PBEsol gives rhombohedral SrRhF6 (R-3) a density of states within about 0.2 eV of the Fermi level of 0.960 states/eV per atom, a spin polarisation near the Fermi level of -98.89 %, a shear modulus (Hill average) of 8.30 GPa, a Young's modulus (Hill average) of 15.32 GPa, an elastic constant C11 of 13.31 GPa and an elastic constant C12 of -7.61 GPa.
LDA gives Ba2LuPO6 (Fm-3m) (remark: doubtful) a hole mass (harmonic mean over directions) of 1.821 m_e.
PBEsol gives trigonal PtHgS2 (P3m1) a formation energy of -0.3 eV/atom.
r2SCAN+D3(BJ)-ATM gives orthorhombic calcium magnesium oxide (Pmmn) (+0.8% equibiaxial strain in (001)) (remark: without LO-TO splitting) a highest zone-center phonon frequency of 547 cm-1.
PBEsol gives rhombohedral Li7TaO6 (R3) ([0001] axis strained by +2.4%, remaining dimensions unchanged) (remark: without LO-TO splitting) a highest zone-center phonon frequency of 726 cm-1.
GFN1-xTB (tight binding) predicts that Si3C (P-4m2) has a density of states within about 0.2 eV of the Fermi level of 0.154 states/eV per atom and a mean Fermi velocity of 2.617 10⁵ m/s.
PBEsol predicts that monoclinic InGa3N3As (Cm) has a density of states within about 0.2 eV of the Fermi level of 0.066 states/eV per atom.
HSE06 gives orthorhombic BaZnGe (Cmcm) a density of states within about 0.4 eV of the Fermi level of 0.174 states/eV per atom.
r2SCAN predicts that orthorhombic Al4NAs3 (Amm2) (+0.5% equibiaxial strain in (001)) (remark: doubtful: the average over energy may be far from the value at the Fermi level itself, and can even change the other way) has a density of states within about 0.2 eV of the Fermi level of 0.077 states/eV per atom.
PBEsol predicts that trigonal SrPbSO6 (P312) (remark: without LO-TO splitting) has a highest zone-center phonon frequency of 700 cm-1.
MACE-MPA-0 (machine-learned potential) predicts that AgInSe2 (R-3m) has a lowest optical phonon at the zone centre (negative if imaginary) of 47.44 cm⁻¹.
r2SCAN+D3(BJ) predicts that trigonal Zr3S4Se2 (P31m) has a highest zone-centre vibration of the computed cell of 319.0 cm⁻¹.
BEEF-vdW predicts that monoclinic Zr2S3Te (Pm) has a volume of 27 Å³/atom.
r2SCAN0 gives rhombohedral K2RbYI6 (R3) a calculated band gap of 5.7 eV.
PBEsol gives tetragonal IrNiGe4 (P4/mmm) a lowest optical phonon at the zone centre (negative if imaginary) of 99.10 cm⁻¹.
PBEsol gives monoclinic Cu2In2STeSe2 (C2) a formation energy of -0.4 eV/atom.